Computed values

Within transition-state theory on HSE06-D3(BJ)//r2SCAN+rVV10 with a ωB97M-V cluster correction, the reaction C2H2(g) → C2H2* (addition to dangling bonds; one C atom bonds to each site) at the two atoms of one dimer (bare Ge and bare Ge) on otherwise H-covered Ge(001)-2×1 (2.56 nm² cell) (remark: r2SCAN+rVV10 missed its lab check on barriers) is found to have a log10 of the number of barrier crossings per second per free site from the gas at 1 Torr, 300 °C of 3.0, a log10 of the number of barrier crossings per second per free site from the gas at 1 Torr, 400 °C of 3.0, a log10 of the number of barrier crossings per second per free site from the gas at 1 Torr, 500 °C of 3.0, a log10(k/s⁻¹) from the adsorbed state at 300 °C of 7.9, a log10(k/s⁻¹) from the adsorbed state at 400 °C of 8.5 and a log10(k/s⁻¹) from the adsorbed state at 500 °C of 8.9.
The ligand transfer F* + SiCl2(CH3)2 → Cl* + SiFCl(CH3)2, which hands Cl to a top Hf atom (originally bonded to 5 F and 1 O) on F-covered amorphous HfO₂ (6.7 F atoms/nm²) (1.19 nm² supercell) was studied in transition-state theory on RPBE//r2SCAN+rVV10 (remark: r2SCAN+rVV10 missed its lab check on barriers; a higher saddle may lie on the way; one patch of a glass that a learned potential made; the barrier may be largely the molecule's release from another site; the surface is metastable, as it has a lower form), where its common logarithm of the reaction frequency per free site in s⁻¹ at 150 °C, gas supplied at 1 Torr equals -12.7, its common logarithm of the reaction frequency per free site in s⁻¹ at 250 °C, gas supplied at 1 Torr equals -10.3 and its common logarithm of the reaction frequency per free site in s⁻¹ at 350 °C, gas supplied at 1 Torr equals -8.6.
The reaction Si3H8(g) + H* → SiH3* + Si2H6(g) (exchange with a surface group; the molecule's Si atom gives one of its own H atoms to the leaving group, and takes the surface's) at a surface Ge atom next to Si on H-covered Si(001)-2×1 (2.36 nm² cell) was studied in transition-state theory on r2SCAN+rVV10 (remark: not checked against measurements), where its log10 of the number of barrier crossings per second per free site from the gas at 1 Torr, 400 °C equals -9.5, its log10 of the number of barrier crossings per second per free site from the gas at 1 Torr, 600 °C equals -7.0, its log10 of the number of barrier crossings per second per free site from the gas at 1 Torr, 800 °C equals -5.5, its log10 of the number of barrier crossings per second per free site from the gas at 1 Torr, 1000 °C equals -4.3, its log10(k/s⁻¹) from the adsorbed state at 400 °C equals -0.3 and its log10(k/s⁻¹) from the adsorbed state at 600 °C equals 2.6.
Within transition-state theory on RPBE//r2SCAN+rVV10, the etch step (*N)2(*NH)Si(NH2) + HF(g) → (*N)2(*NH)SiF + NH3(g) (HF replacing NH2) on (0001) surface of β-Si₃N₄ with 6.0 NH₂ nm⁻² and 6.0 NH nm⁻² (1.50 nm² supercell) (remark: r2SCAN+rVV10 missed its lab check on barriers) is found to have a common logarithm of the reaction frequency per free site in s⁻¹ at 250 °C, gas supplied at 1 Torr of -5.9, a common logarithm of the reaction frequency per free site in s⁻¹ at 600 °C, gas supplied at 1 Torr of -2.5, a log10(k/s⁻¹) from the adsorbed state at 25 °C of -9.8, a log10(k/s⁻¹) from the adsorbed state at 250 °C of -0.2 and a log10(k/s⁻¹) from the adsorbed state at 600 °C of 4.9.
Within transition-state theory on RPBE//r2SCAN+rVV10, the reaction O-TaCl4* + SiH4 → O-TaHCl3* + SiH3Cl (ligand swap with a co-reactant; following O-H* + TaCl5 → O-TaCl4* + HCl; the grafted Ta is bonded to one O and one OH of the surface) on α-cristobalite SiO₂(101) with 4.9 single Si-OH groups per nm² (1.63 nm² supercell) (remark: not checked against measurements) is found to have a log10 of the number of barrier crossings per second per free site from the gas at 1 Torr, 100 °C of -7.7, a log10 of the number of barrier crossings per second per free site from the gas at 1 Torr, 200 °C of -5.3, a log10 of the number of barrier crossings per second per free site from the gas at 1 Torr, 300 °C of -3.8 and a log10 of the number of barrier crossings per second per free site from the gas at 1 Torr, 400 °C of -2.7.
Within transition-state theory on rev-vdW-DF2//r2SCAN+rVV10, the reaction CH3Cl(g) → CH3* + Cl* (dissociative adsorption; CH3 goes to the C atom and Cl to the Si atom) at an atom of a step's edge and a top atom bonded to it (bare Si and bare C) on H-covered 4H-SiC(0001̄) with bilayer steps, apart from the reacting sites (2.62 nm² supercell) (remark: r2SCAN+rVV10 missed its lab check on barriers) is found to have a log10 of the number of barrier crossings per second per free site from the gas at 1 Torr, 1100 °C of 2.6, a log10 of the number of barrier crossings per second per free site from the gas at 1 Torr, 1350 °C of 2.9, a log10 of the number of barrier crossings per second per free site from the gas at 1 Torr, 1600 °C of 3.1, a log10(k/s⁻¹) from the adsorbed state at 1100 °C of 11.1, a log10(k/s⁻¹) from the adsorbed state at 1350 °C of 11.6 and a log10(k/s⁻¹) from the adsorbed state at 1600 °C of 11.9.
Within transition-state theory on ωB97M-V//r2SCAN+rVV10, the reaction GaCl3(g) + H* → GaCl2* + HCl(g) (exchange with a surface group; the molecule's Cl atom bonds to the surface group's H atom, and the rest of the molecule stays on the surface) at a surface Ga atom on H/GaN(0001) (three-quarters of the surface atoms H-terminated, A = 1.05 nm² per cell) (remark: not checked against measurements; a lower path may exist) is found to have a log10 of the number of barrier crossings per second per free site from the gas at 1 Torr, 700 °C of 0.0, a log10 of the number of barrier crossings per second per free site from the gas at 1 Torr, 900 °C of 0.4, a log10 of the number of barrier crossings per second per free site from the gas at 1 Torr, 1100 °C of 0.7, a log10(k/s⁻¹) from the adsorbed state at 700 °C of 3.5, a log10(k/s⁻¹) from the adsorbed state at 900 °C of 5.2 and a log10(k/s⁻¹) from the adsorbed state at 1100 °C of 6.4.
The reaction SiHCl3(g) + H* → SiHCl2* + HCl(g) (exchange with a surface group; the two bonds swap partners) at a surface Si atom at a step's edge on H-terminated Si(001)-(2×1) with nonrebonded SB steps (4.73 nm² supercell) was studied in transition-state theory on r2SCAN+rVV10 (remark: not checked against measurements), where its log10 of the number of barrier crossings per second per free site from the gas at 1 Torr, 400 °C equals -13.9, its log10 of the number of barrier crossings per second per free site from the gas at 1 Torr, 600 °C equals -10.2, its log10 of the number of barrier crossings per second per free site from the gas at 1 Torr, 800 °C equals -7.8, its log10 of the number of barrier crossings per second per free site from the gas at 1 Torr, 1000 °C equals -6.2, its log10(k/s⁻¹) from the adsorbed state at 400 °C equals -4.7 and its log10(k/s⁻¹) from the adsorbed state at 600 °C equals -0.8.